Computed values

NaMn2GaSe4 [Pmn21] by r2SCAN+SOC → orbital moment of Mn for c-axis magnetisation 0.013 μB, manganese orbital moment m_orb for S ∥ a 0.012 μB
Ca-Ag-Au compound CaAgAu [Pnma, #62], 197Au Mössbauer parameters by r2SCAN → quadrupole splitting (QS) at the Au site 2.24 mm/s, EFG tensor eigenvalue Vzz for Au 18.3 ×10²¹ V/m², quadrupole asymmetry parameter for gold 0.99
CuZnW2O8 [P1] by r2SCAN → u_rms(Cu) along a at 298 K 0.079 Å, RMS atomic displacement (Cu, b axis, 298 K) 0.072 Å, 298 K rms displacement ⟨u_c²⟩^(1/2) of copper atoms 0.087 Å, u_rms(Zn) along a at 298 K 0.080 Å, RMS atomic displacement (Zn, b axis, 298 K) 0.076 Å, 298 K rms displacement ⟨u_c²⟩^(1/2) of zinc atoms 0.100 Å
Sc-Au-Al compound ScAuAl [Pnma, #62] by r2SCAN → EFG tensor eigenvalue Vzz for Au 15.8 ×10²¹ V/m², quadrupole asymmetry parameter for gold 0.29
NaO3 [Imm2] by r2SCAN → rms atomic displacement of sodium per Cartesian direction at 0 K 0.071 Å, rms atomic displacement of oxygen per Cartesian direction at 0 K 0.076 Å
Cu2CdSnTe3S [Cm] by r2SCAN+rVV10 → u_rms(S) along a at 298 K 0.110 Å, RMS atomic displacement (S, b axis, 298 K) 0.115 Å, 298 K rms displacement ⟨u_c²⟩^(1/2) of sulfur atoms 0.106 Å
Si (111) covered by TaNi2Ga by r2SCAN with HSE06 band edges (remark: this method failed its lab check) → n-SBH 0.57 eV, p-SBH 0.55 eV
Ca-Mg-Ir-Ga compound CaMgIr2Ga2 [P-3m1, #164], 193Ir Mössbauer parameters by r2SCAN → quadrupole splitting (QS) at the Ir site 0.06 mm/s, EFG tensor eigenvalue Vzz for Ir 0.38 ×10²¹ V/m², quadrupole asymmetry parameter for iridium 0.00
barium samarium copper sulfide (BaSmCuS3) [Cmcm, #63] by GW (G0W0 from r2SCAN) (remark: 4f levels left out) → calculated energy gap 2.38 eV
calcium nickel iridium silicide (CaNiIrSi2) [I-4m2, #119] by r2SCAN → quadrupole asymmetry parameter for silicon 0.19
sulvanite Cu3NbS4 [P-43m], on the r2SCAN structure by G0W0 from r2SCAN → calculated lowest direct bandgap 3.20 eV
chromium cobalt boride (Cr2CoB2) [P4/mbm, #127] by r2SCAN+SOC → magnetocrystalline anisotropy energy per unit volume -0.33 MJ/m³, MAE -0.031 meV per magnetic atom
C14H14MnN10 [P-1] by r2SCAN+SOC → magnetocrystalline anisotropy energy per unit volume 0.0021 MJ/m³, MAE 0.0049 meV per magnetic atom
PuNF [R-3m, #166] by HSE06 → calculated energy gap 1.56 eV
MnFe14Ir [Cmmm] by r2SCAN+SOC → orbital moment of Mn for c-axis magnetisation 0.012 μB, orbital moment of Ir for c-axis magnetisation 0.045 μB, manganese orbital moment m_orb for S ∥ a -0.003 μB, iridium orbital moment m_orb for S ∥ a 0.059 μB
CrNbS4 [P2/m] by r2SCAN+SOC → Cr orbital moment for magnetization along [0.04 0 1] -0.018 μB, Cr orbital moment for magnetization along the b axis -0.013 μB
vanadium nickel arsenide (V2Ni9As) [P4/mmm, #123] by r2SCAN+SOC → orbital moment of As for c-axis magnetisation 0.000 μB, arsenic orbital moment m_orb for S ∥ a 0.003 μB
sodium barium osmium oxide (NaBa3Os2O9) [P63/mmc, #194] by r2SCAN → EFG tensor eigenvalue Vzz for Os -5.38 ×10²¹ V/m², quadrupole asymmetry parameter for osmium 0.00
silver chromium fluoride (Ag5Cr2F12) [C2/m, #12] by r2SCAN+U shifted to the HSE06 gap → direct absorption coefficient at 589 nm 13 per μm
Ba3SrIr2O9 [P-3m1] by r2SCAN → EFG tensor eigenvalue Vzz for Ir -3.79 ×10²¹ V/m², quadrupole asymmetry parameter for iridium 0.00
La-Au-Ga compound La3Au2Ga4 [C2/m, #12] by r2SCAN → EFG tensor eigenvalue Vzz for Au 46.0 ×10²¹ V/m², quadrupole asymmetry parameter for gold 0.11, magnitude of e²qQ/h at the Au site 608 MHz, frequency of the uppermost Au NQR line 305 MHz
chromium manganese ruthenium germanide (CrMnRuGe) [I-4m2, #119] by r2SCAN → formation enthalpy -0.18 eV atom⁻¹
rubidium silver strontium fluoride (Rb3Ag2SrF9) [C2/m, #12] by r2SCAN shifted to the HSE06 gap → n(589 nm) 0.78
AuSb2O6 [P21/c, #14], 197Au Mössbauer parameters by r2SCAN → quadrupole splitting (QS) at the Au site -1.73 mm/s, EFG tensor eigenvalue Vzz for Au -16.2 ×10²¹ V/m², quadrupole asymmetry parameter for gold 0.24